Simulation summary

1. ScGe2SbS5, sheet, +2% biaxial strain in its plane: DFT-PBEsol computed VBM–CBM gap 0.82 eV
2. GaInAsBi (R3m): PET-MAD-S 1.6 (machine-learned potential) bulk elastic modulus 47 GPa